DFT results

At the r2SCAN on r2SCAN+rVV10 geometries level, a surface Ti atom (bonded to 5 N, and to C of the adsorbate; 0.2 Å above the adsorbate-free surface's top heavy atom) beside the adsorbed product of the step InMe3 → InMe2* + Me* on clean TiN(100) surface (coverage = 0.86/nm2) (remark: the product may have lower forms) shows a Q_Bader of Ti (ground state) of 1.94 e and a final-state Bader charge of Ti, including the core-hole charge of 1.56 e.